At the ΔSCF r2SCAN level, OV⁰ in 3C-SiC at (+2, +2, −2)% strain shows a 0–0 transition energy of 0.9566 eV.